With optB88-vdW, we obtain for perovskite NiLaO$_{3}$ (R$\bar{3}$c) a magnetic moment per atom of 0.05 Bohr magnetons per atom.

With MVS, we obtain for CrBaF$_{6}$ (R$\bar{3}$m) (+1% biaxial strain in the (0001) plane) a magnetic moment per atom of 0.25 Bohr magnetons per atom.

Calculations on V2FePd5 (I4/mmm) (on the lattice of Co2FePd5) with PBEsol yield a magnetic moment per atom of 0.47 Bohr magnetons per atom.

Calculations on CoMnTe (F$\bar{4}$3m) (-3% uniaxial strain along [111]) with TPSS yield a magnetic moment per atom of 1.33 Bohr magnetons per atom.

Calculations on ScFe$_{2}$MoN (P4/mmm) with LDA (remark: not the ground state) yield a magnetic moment per atom of 0.76 Bohr magnetons per atom.

With vdW-DF-cx, we obtain for VAgBaKSe$_{4}$ (I$\bar{4}$) a magnetic moment per atom of 0.12 Bohr magnetons per atom.

With vdW-DF-C09, we obtain for NiFeP (P$\bar{6}$2m) (+3.6% shear strain between [11-20] and [0001]) a magnetic moment per atom of 0.42 Bohr magnetons per atom.

Calculations on IrClBr$_{3}$ (Cc) with r2SCAN+D3(BJ) yield a magnetic moment per atom of 0.20 Bohr magnetons per atom.